Crystal & Theory & Remark & Work of separation W$_{sep}$ [J m-2] & Metal–substrate work of adhesion W$_a$ (not exceeding 2σ_metal) [J m-2] & Wetting angle [degrees] \\
\hline
Ni(001) on YOF(0001) (rhombohedral oxyfluoride structure) & r2SCAN+rVV10 & this method failed a lab check: a work of adhesion's change between two substrates & 0.650 & 0.653 & 141 \\